Calculated properties

* polar orthorhombic (Pca21) ZrO2 with Gd on 6.25% of the cation sites, Ce on 3.12% of the cation sites and compensating vacancies on 1.56% of the O sites, stress-free, one quasi-random Zr29Gd2CeO63 cell: r2SCAN+rVV10 theoretical density 6.170 g/cm^3, effective frequency of the polar phonons 290 cm^-1
* tetragonal Mo2N [I4_1/amd, no. 141], randomly distributed Mo vacancies, defect-to-lattice-site ratio 12.0:100, corresponding to 18% of the molybdenum positions: PBEsol (remark: the perfect host distorts too; even the perfect host changes shape in PBEsol, so it may not keep this structure) calculated density 8.32 g/cm^3, (V − V_perfect)/V_perfect at equal number of lattice sites (uncertainty ≥ 0.5 pp) -4.0 %
* wurtzite AlN with Mg on 25% of the cation sites and Zr on 25% of the cation sites, with the dopants filling whole columns along c, stress-free, Al24Mg12Zr12N48 cell: r2SCAN+rVV10 theoretical density 3.910 g/cm^3, effective polar phonon frequency normal to the c axis 590 cm^-1, effective polar optical phonon frequency parallel to the c axis 401 cm^-1
* monoclinic AlCu [C2/m, no. 12], random distribution of Cu on the Al sublattice, defect-to-lattice-site ratio 12.0:100, corresponding to 24% of the aluminum positions: PBEsol (remark: a cell changed shape, which a film might not allow) calculated density 6.25 g/cm^3, (V − V_perfect)/V_perfect at equal number of lattice sites (uncertainty ≥ 0.5 pp) -3.2 %
* solid Y(C5Me5)2(allyl), molecular crystal, sp. gr. P21/c, Z(primitive) = 4: rev-vdW-DF2 crystal density 1.284 g/cm^3, unit-cell length along the unique axis 17.413 angstrom
* wz-ZnO, σ = 0: r2SCAN+rVV10 theoretical density 5.772 g/cm^3, effective polar phonon frequency normal to the c axis 405 cm^-1, effective polar optical phonon frequency parallel to the c axis 384 cm^-1
* tetragonal (P42/nmc) HfO2 with Nb on 12.5% of the cation sites and N on 6.25% of the anion sites, stress-free, one quasi-random Hf28Nb4O60N4 cell: r2SCAN+rVV10 (remark: the tetragonal cell is distorted, and is tetragonal only on average) theoretical density 10.008 g/cm^3, effective frequency of the polar phonons 202 cm^-1
* tetragonal (P42/nmc) phase of Hf0.5Zr0.5O2 doped with Ca on 3.12% of cation sites, with 1.56% of the O sites vacant for charge compensation, polar-phase (111) in-plane lattice, ε∥ = 0%, this phase in its lowest-energy epitaxial orientation, single quasirandom Zr16Hf15CaO63 supercell: r2SCAN+rVV10 theoretical density 8.066 g/cm^3, effective frequency of the polar phonons 181 cm^-1
* wurtzite GaN with Lu on 8.33% of the cation sites, (0001) film at -3% biaxial strain, one quasi-random Ga44Lu4N48 cell: r2SCAN+rVV10 theoretical density 6.850 g/cm^3, effective polar phonon frequency normal to the c axis 580 cm^-1, effective polar optical phonon frequency parallel to the c axis 549 cm^-1
* tetragonal (P42/nmc) HfO2 with La on 3.12% of the cation sites and Nb on 3.12% of the cation sites, stress-free, one quasi-random Hf30LaNbO64 cell: r2SCAN+rVV10 (remark: the tetragonal cell is distorted, and is tetragonal only on average) theoretical density 10.191 g/cm^3, effective frequency of the polar phonons 244 cm^-1
* polar orthorhombic (Pca21) HfO2 with Be on 6.25% of the cation sites and compensating vacancies on 3.12% of the O sites, stress-free, one quasi-random Hf30Be2O62 cell: r2SCAN+rVV10 theoretical density 9.991 g/cm^3, effective frequency of the polar phonons 305 cm^-1
* cubic AlRh [Pm-3m, no. 221], randomly distributed Al vacancies, defect-to-lattice-site ratio 6.1:100, corresponding to 12% of the aluminum positions: PBEsol calculated density 8.25 g/cm^3, (V − V_perfect)/V_perfect at equal number of lattice sites (uncertainty ≥ 0.5 pp) -2.8 %